Task: estimate the r²SCAN+U result for NaAgCu2O4 in P-1.
Answer: formation energy -0.79 eV per atom

Q: What does r²SCAN+rVV10 give for ZrOsTe in F$\bar{4}$3m?
A: The formation energy is -0.54 eV per atom.

Q: What does r²SCANh give for Li$_{5}$Sc$_{4}$TiIr$_{4}$InSn$_{5}$ in I$\bar{4}$?
A: The formation energy is -0.77 eV per atom.

Task: estimate the r2SCAN result for Fe$_{3}$O$_{2}$(O$_{2}$)$_{3}$ in R$\bar{3}$m.
Answer: formation energy -0.86 eV per atom

Task: estimate the r²SCAN+U result for NdCuO$_{3}$ in R$\bar{3}$c.
Answer: formation energy -2.22 eV per atom

Task: estimate the r2SCAN result for Pb2HfGeO6 in R3m.
Answer: formation energy -2.16 eV per atom

Q: What does r²SCAN+D4 give for cubic GeS in Fm$\bar{3}$m?
A: The formation energy is -0.17 eV per atom.
When GeS (orthorhombic, Pnma) is measured, the formation enthalpy is -69 kJ/mol, or -0.358 eV/atom.

Q: What does r²SCAN+rVV10 give for MgCd$_{2}$Te$_{3}$ in Cc?
A: The formation energy is -0.69 eV per atom.

Task: estimate the r²SCAN+U result for Ag$_{2}$NiGeO$_{4}$ in P2/m.
Answer: formation energy -1.17 eV per atom

Task: estimate the r2SCAN result for Ba$_{2}$LaLuGa$_{2}$O$_{8}$ in P2$_{1}$.
Answer: formation energy -2.96 eV per atom

Q: What does r²SCAN+U give for Cu$_{3}$GeTa$_{3}$O$_{11}$ in R$\bar{3}$c?
A: The formation energy is -2.31 eV per atom.

Q: What does r2SCAN give for GaAlO$_{3}$ in Pna2$_{1}$?
A: The formation energy is -2.67 eV per atom.

Q: What does r2SCAN give for BaLaAgO$_{2}$ in Cmcm?
A: The formation energy is -2.34 eV per atom.

Q: What does r2SCAN give for Rb$_{2}$CdZn$_{2}$Sn$_{2}$Sb$_{6}$ in I$\bar{4}$2m?
A: The formation energy is -0.26 eV per atom.

Q: What does r2SCAN give for Ru$_{3}$Rh$_{3}$H$_{4}$ in R$\bar{3}$m?
A: The formation energy is 0.10 eV per atom.

Task: estimate the r2SCAN result for Ti$_{2}$NbSe in P4/nmm.
Answer: formation energy -0.64 eV per atom